First-principles data

At the r2SCAN+rVV10 level, the band of the umbrella of CH3 bonded to C (6 modes per cell) at the reacting site after the step Si-H* + Mo(NtBu)2(NMe2)2 → Si-Mo(NtBu)2(NMe2)* + HNMe2 on H-saturated Si(100)-2×1 (two H per dimer, one on each Si) (1.2 nm² cell) (remark: the product may have lower forms) shows a lowest harmonic frequency in the band of 1364 cm-1 and an ω$_{harm}$ (highest mode of the band) of 1402 cm-1.